Simulation summary

We ran PBEsol on BaSrHfNbO6 (F-43m) and found that its volume per atom is 13.7 Å3/atom.

We ran PBEsol on In2PAs (P-4m2) (at 4 GPa) and found that its volume per atom is 25.7 Å3/atom.

When Zn2MgTe3 (#156) is calculated with LDA, the theoretical band gap Eg is 1.19 eV.

We ran PBE on ordered Mg0.25Cd0.75Se (#38) ([100] axis strained uniaxially by -1.5%) and found that its theoretical minimum direct band gap is 0.818 eV.

When WHf3O8 (#47) (under biaxial strain of +3% in the (001) plane) is calculated with r2SCAN (remark: doubtful: the average over energy may be far from the value at the Fermi level itself, and can even change the other way), the DOS within ~0.4 eV of EF is 0.419 states/eV per atom.

We ran PBE on Nb4O5S5 (P-1) and found that its volume per atom is 23.7 Å3/atom.

When Ga (Cmce) is calculated with PBE+rVV10L, the DOS within ~0.2 eV of EF is 0.222 states/eV per atom.

When CdZn2Te3 (P3m1) (+1% uniaxial strain along [1-100]) is calculated with PBE (remark: doubtful), the average ε∞ is 9.198 and the directionally averaged long-wavelength refractive index is 3.033.

When PtSnS4 (#12) ([001] axis strained uniaxially by +3%) is calculated with PET-OMat-S+D3(BJ) (machine-learned potential), the E(ε) − E(0) is 7.367 meV per atom and the uniaxial stress σ (positive in tension) is 3.849 GPa.

We ran revPBE on PtNiCo2 (#139) and found that its DOS within ~0.2 eV of EF is 1.093 states/eV per atom, its mean Fermi speed is 3.083 10⁵ m/s, its electron spin polarization in an energy window around EF is -71.28 % and its maximum atom-resolved spin moment is 1.870 μ_B.

When AlZrCN (P4/mmm) (-0.75% biaxial strain in the (001) plane) is calculated with LDA, the theoretical band gap Eg is 0.00 eV.

When Nb2Mo2S5Se3 (P3m1) is calculated with PBE+D3(BJ), the calculated density is 5.686 g/cm3, the avg. NN distance rNN is 2.464 Å, the unit-cell edge length a is 3.268 Å, the c-axis lattice parameter is 24.46 Å and the average of the 6 shortest interatomic distances from the Mo site is 2.450 Å.